DFT results

At the transition-state theory on optB88-vdW//r²SCAN+rVV10 level, tetrakis(dimethylamido)hafnium adsorbed on a full inhibitor layer of dichlorodimethylsilane (bound by SiMe2Cl2 + H* → SiC2H6Cl* + HCl; 3.3 per nm²), less one molecule per cell, on non-crystalline HfO2 with 6.7 surface OH groups per square nanometer (1.19 nm² cell, gas at 10 Pa) (remark: not checked against measurements; one patch of a glass that a learned potential made; with estimated vibrations) shows a log10 θ_eq of the intact molecule at 250 °C, neglecting reactions of -6.5.